Simulation summary

* transition state in the aqueous oxidation of the Ge-Ge bond of GeH(SiH3)2-GeH3 (a cluster model of SiGe) by peracetic acid, 3 further explicit waters, etchant at 1 mol/L, one-step oxidation; at this point: 2 Ge-O bonds form, Ge-Ge breaks and O-O breaks: B3LYP-D4/C-PCM Ge-Ge bond distance (bond to the leaving group) 2.594 Å, magnitude of the unstable-mode frequency 526 cm-1, length of the partially formed Ge-O bond 2.577 Å, angle between the forming bond and the leaving-group bond 54 degrees
* first intermediate in the aqueous oxidation of the Ge-Ge bond of GeH(GeH3)(OH)-GeH3 (a cluster model of germanium) by peracetic acid, 3 further explicit waters, etchant at 1 mol/L, multistep oxidation; at this point: adduct: B3LYP-D4/C-PCM Ge-Ge bond distance (bond to the leaving group) 2.437 Å
* the third intermediate in the aqueous oxidation of the Ge-Ge bond of GeF3-GeH3 (a cluster model of germanium) by H2O2, 3 further explicit waters, etchant at 1 mol/L, multistep oxidation; at this point: with the bond broken and nothing in its place: B3LYP-D4/C-PCM Ge-Ge bond distance (bond to the leaving group) 6.308 Å
* transition state in the aqueous cleavage of the Ge-Ge bond of Ge(GeH3)(SiH3)(OH)-GeH3 (a cluster model of SiGe) by water, 3 further explicit waters, in pure water, direct path with no adduct; at this point: Ge-O forms, Ge-Ge breaks and H transfer: B3LYP-D4/C-PCM Ge-Ge bond distance (bond to the leaving group) 3.410 Å, magnitude of the unstable-mode frequency 53 cm-1, length of the partially formed Ge-O bond 1.950 Å, angle between the forming bond and the leaving-group bond 71 degrees
* fourth transition state in the aqueous oxidation of the Ge-Ge bond of GeF3-GeH3 (a cluster model of germanium) by HO2⁻, 3 further explicit waters, etchant at 1 mol/L, multistep oxidation; at this point: 2 H transfers: B3LYP-D4/C-PCM Ge-Ge bond distance (bond to the leaving group) 2.441 Å, magnitude of the unstable-mode frequency 879 cm-1
* the second intermediate in the aqueous cleavage of the Ge-Ge bond of GeHF2-GeH3 (a cluster model of germanium) by HF, 3 further explicit waters, etchant at 1 mol/L, associative path; at this point: with the bond broken and a new group on the center: B3LYP-D4/C-PCM Ge-Ge bond distance (bond to the leaving group) 4.059 Å
* second transition state in the aqueous oxidation of the Ge-Ge bond of GeF3-GeH3 (a cluster model of germanium) by peracetic acid, 3 further explicit waters, etchant at 1 mol/L, multistep oxidation; at this point: H transfer: B3LYP-D4/C-PCM Ge-Ge bond distance (bond to the leaving group) 6.885 Å, magnitude of the unstable-mode frequency 230 cm-1
* the first intermediate in the aqueous cleavage of the Ge-Ge bond of Ge(GeH3)(OH)2-GeH3 (a cluster model of germanium) by water (helped by NH3), 3 further explicit waters, etchant at 1 mol/L, associative path; at this point: adduct: B3LYP-D4/C-PCM Ge-Ge bond distance (bond to the leaving group) 2.448 Å
* second transition state in the aqueous cleavage of the Ge-Ge bond of Ge(GeH3)(OH)2-GeH3 (a cluster model of germanium) by water (helped by F⁻), 3 further explicit waters, etchant at 1 mol/L, direct path with no adduct; at this point: H transfer: B3LYP-D4/C-PCM Ge-Ge bond distance (bond to the leaving group) 4.215 Å, magnitude of the unstable-mode frequency 121 cm-1
* first intermediate in the aqueous cleavage of the Ge-Ge bond of GeH(GeH3)F-GeH3 (a cluster model of germanium) by HF, 3 further explicit waters, etchant at 1 mol/L, associative path; at this point: adduct: B3LYP-D4/C-PCM Ge-Ge bond distance (bond to the leaving group) 2.436 Å
* intermediate in the aqueous cleavage of the Ge-Ge bond of GeH2(OH)-GeH3 (a cluster model of germanium) by water, 3 further explicit waters, in pure water, direct path with no adduct; at this point: with the bond broken and a new group on the center: B3LYP-D4/C-PCM Ge-Ge bond distance (bond to the leaving group) 4.237 Å
* fourth transition state in the aqueous cleavage of the Ge-Ge bond of GeF3-GeH3 (a cluster model of germanium) by F⁻, 3 further explicit waters, etchant at 1 mol/L, associative path; at this point: 2 H transfers: B3LYP-D4/C-PCM Ge-Ge bond distance (bond to the leaving group) 4.433 Å, magnitude of the unstable-mode frequency 680 cm-1